DFT results

crystal, space group, system, theory, remark, Hf-177 isotropic HFCC [MHz], ¹⁷⁷Hf dipolar HFC A_dip (A∥ = A_iso + 2A_dip) [MHz]
monoclinic HfO2, P21/c, "F on O's site, charge 0, spin 1/2, on the O site with 3 Hf at a mean 2.08 Å, about C1 symmetry, nucleus: Hf with 7 O at 2.04 to 2.25 Å, 3.53 Å from the atom with the most spin", PBEsol on HSE06 geometries, "hardly checked against measurements for such a metal; the orbital term is left out, and may be large; the isotropic part lacks core polarization", 10.4, -0.38
monoclinic ordered Hf₀.₅Zr₀.₅O₂, Pc, "Nᵢ center, polar orthorhombic phase, Hf and Zr in alternate (001) planes, charge 0, spin 1/2, about C1 symmetry, nucleus: Hf with 6 O at 2.06 to 2.24 Å and 1 N at 2.11 Å, 2.11 Å from the atom with the most spin", hybrid DFT (HSE06), the isotropic part lacks core polarization, 2.47, 2.09
zircon-type HfSiO₄, -, "Va_Hf center, charge +2, spin 1, about C2 symmetry, nucleus: Hf with 8 O at 2.11 to 2.29 Å, 4.23 Å from the atom with the most spin, mean of 2 alike", hybrid DFT (HSE06), the state is in doubt; the isotropic part lacks core polarization, -0.61, 0.06